We ran DFT (r2SCAN) on the (1 0 0) surface of La2Rh2Au intermetallic in P4/mbm, tetragonal (slab thickness = 11.1 Å) and found that its surface energy γ is 1.1 J/m².
We ran SG4 on the In6PSb5 (1 1 0) surface in C2/m, monoclinic (slab thickness = 7.9 Å) (remark: doubtful: it includes the strain energy of another functional's geometry) and found that its surface energy γ is 0.3 J/m².
We ran BLYP on the (10-11) surface of CdCo2F6 (cadmium cobalt fluoride) in P-31m, trigonal (slab thickness = 13.2 Å) (remark: doubtful: it includes the strain energy of another functional's geometry) and found that its surface energy γ is 0.4 J/m².
When the KLaSSe (11-20) surface in R3m, rhombohedral (slab thickness = 6.5 Å) is calculated with DFT (r2SCAN), the surface energy γ is 0.7 J/m².
When the (1 1 0) surface of Mg4GaSn5 intermetallic in P4/mmm, tetragonal (slab thickness = 7.1 Å) is calculated with DFT-LDA (remark: doubtful: it includes the strain energy of another functional's geometry), the surface energy γ is 0.6 J/m².
We ran EAM (force field) on the (1 1 0) surface of AuCu3 intermetallic in Pmmm, orthorhombic (slab thickness = 6.4 Å) and found that its surface energy γ is 1.3 J/m².
We ran MACE-MPA-0 (machine-learned potential) on the (10-10) surface of Mg2Ga intermetallic in R32, rhombohedral (slab thickness = 6.2 Å) and found that its surface energy γ is 0.6 J/m².
When the (10-10) surface of Sc2Co3Si (scandium cobalt silicide) in P63/mmc, hexagonal (slab thickness = 4.3 Å) is calculated with MACE-MPA-0 (machine-learned potential), the surface energy γ is 1.9 J/m².
When the B2CS (1 1 0) surface in I-42d, tetragonal (slab thickness = 5.8 Å) is calculated with r2SCAN+rVV10, the surface energy γ is 1.9 J/m².
We ran hybrid DFT (HSE06) on the marcasite-type nickel diselenide (1 0 0) surface in Pnnm, orthorhombic (slab thickness = 9.7 Å) (remark: doubtful: it includes the strain energy of another functional's geometry) and found that its surface energy γ is 0.7 J/m².
We ran hybrid DFT (HSE06) on the (1 0 0) surface of Sc2Pt5Zn intermetallic in Pbam, orthorhombic (slab thickness = 5.6 Å) (remark: doubtful: it includes the strain energy of another functional's geometry) and found that its surface energy γ is 2.0 J/m².
When the (110) surface of K2Pd3Se4 in Fmmm (5.5 Å film) is calculated with DFT (PBEsol), the surface energy γ is 0.7 J/m².
We ran HISS on the (10-10) surface of SrMgSe2 (strontium magnesium selenide) in R-3m, rhombohedral (slab thickness = 9.5 Å) (remark: doubtful: it includes the strain energy of another functional's geometry) and found that its surface energy γ is 0.7 J/m².
When the ordered Cd0.75Hg0.25S0.5Te0.5 (11-20) surface in P3m1, trigonal (slab thickness = 4.4 Å) is calculated with PET-MAD-S 1.6+D3(BJ) (machine-learned potential), the surface energy γ is 0.3 J/m².
When the (1 0 1) surface of Pt4NiAu intermetallic in P4/mmm, tetragonal (slab thickness = 10.7 Å) is calculated with HSEsol (remark: doubtful: it includes the strain energy of another functional's geometry), the surface energy γ is 1.8 J/m².
When the (0 1 0) surface of Zr2CoSi (zirconium cobalt silicide) in Pmc21, orthorhombic (slab thickness = 10.6 Å) is calculated with optB88-vdW (remark: doubtful: it includes the strain energy of another functional's geometry), the surface energy γ is 2.2 J/m².